Within rev-vdW-DF2, the reaction Rh(Me-amd)(CO)2(g) → Rh(s) + 11/4 C(s) + CO2(g) + N2(g) + 9/4 CH4(g) (Me-amd: N,N'-dimethylacetamidinate) (remark: this method missed its lab check, putting depositions too far uphill) is found to have an electronic reaction energy of -2.78 eV, a reaction free energy with each gas at 1 bar (200 °C) of -4.74 eV, a reaction free energy with each gas at 1 bar (300 °C) of -5.10 eV and a reaction free energy with each gas at 1 bar (400 °C) of -5.45 eV.
Within r²SCAN ΔSCF on r²SCAN+rVV10 geometries, an N atom (in C4H15HfN2O3Si; bonded to 2 C and Si) of the adsorbed product of the step Hf-O-H* + SiH(NMe2)3 → Hf-O-SiH(NMe2)2* + HNMe2 (earlier: HfCl4 binds at O-H and loses Cl as HCl, then H2O replaces the grafted group's Cl with OH, releasing HCl (three times)) on low-cristobalite SiO2 (101) facet terminated by single silanols at 4.9/nm² (adsorbate coverage of 0.61 per nm²) (remark: not checked against measurements; the product may have lower forms) is found to have a core-level N 1s binding-energy shift (relative to N bonded to 2 C and Si in gaseous SiH(NMe2)3) of 0.56 eV, an initial-state part of the N 1s shift (relative to N bonded to 2 C and Si in gaseous SiH(NMe2)3) of 1.12 eV and a final-state (screening) part of the N 1s shift (relative to N bonded to 2 C and Si in gaseous SiH(NMe2)3) of -0.56 eV.
Within r²SCAN ΔSCF on r²SCAN+rVV10 geometries, a C atom (in C2H6GaO; bonded to 2 H, C and Ga) of the adsorbed product of the step O-GaEt2* + H2O → O-GaEt(OH)* + C2H6 (earlier: GaEt3 binds at O-H and loses Et as C2H6) on a-InGaZnO4 with OH coverage of 6.9 nm⁻² (adsorbate coverage of 0.86 per nm²) (remark: not checked against measurements; one small patch, and a learned potential made the glass; the surface is metastable, as it has a lower form; the product may have lower forms) is found to have a core-level C 1s binding-energy shift (relative to C bonded to 2 H, C and Ga in gaseous GaEt3) of -0.05 eV, an initial-state part of the C 1s shift (relative to C bonded to 2 H, C and Ga in gaseous GaEt3) of 0.74 eV and a final-state (screening) part of the C 1s shift (relative to C bonded to 2 H, C and Ga in gaseous GaEt3) of -0.79 eV.
Within HSE06 on r²SCAN geometries, an In atom (bonded to 6 O; 3.97 Å from the defect) at interstitial H (charge +1; as a hydroxyl; nearest metals Zn at 2.4 Å, Zn at 2.5 Å, Ga at 2.6 Å, In at 2.7 Å and In at 2.8 Å) in amorphous oxide with a metal composition of In:Ga:Zn = 4:2:3 (remark: such values missed their lab check, which had only other elements; a learned potential made the glass; the sign means little, as η is near 1) is found to have a quadrupole coupling C_Q of ¹¹⁵In of -158 MHz.